First-principles data

| Formula | Symmetry | System | Functional | Remark | Result |
|---|---|---|---|---|---|
| TiNbN2 | No. 123 | - | DFT (r2SCAN) | - | N(E) within ~0.2 eV of E_F 0.451 states/eV per atom |
| ZrVC2 | P4/mmm | - | DFT-PBEsol | - | N(E) within ~0.2 eV of E_F 0.469 states/eV per atom; mean Fermi speed 4.108 10⁵ m/s; G_H 179.0 GPa; Young's modulus E in the Hill approximation 436.4 GPa; elastic stiffness constant C11 487.5 GPa; elastic stiffness constant C12 169.5 GPa |
| tungsten disilicide | No. 191 | - | DFT-PBE | - | N(E) within ~0.2 eV of E_F 0.416 states/eV per atom; mean Fermi speed 8.152 10⁵ m/s; total-energy difference E − E_P6222 604.4 meV atom⁻¹ |
| RuNiSi4 | R-3m | - | DFT (r2SCAN) | - | N(E) within ~0.2 eV of E_F 0.326 states/eV per atom |
| TiSnTe4 | P3m1 | - | DFT-PBE | - | N(E) within ~0.2 eV of E_F 0.574 states/eV per atom |
| CoPd2NiGe4 | No. 6 | under 6 GPa | DFT (r2SCAN) | - | N(E) within ~0.2 eV of E_F 0.273 states/eV per atom |
| Ti5CN4 | No. 87 | -0.8% isotropic strain within the (001) plane | DFT-PBE | - | N(E) within ~0.2 eV of E_F 0.395 states/eV per atom; E_strained − E_unstrained 2.334 meV atom⁻¹; avg. in-plane stress (+ = tension) -4.951 GPa |
| indium | No. 194 | - | DFT (LDA) | doubtful | N(E) within ~0.2 eV of E_F 0.436 states/eV per atom; mean Fermi speed 12.25 10⁵ m/s |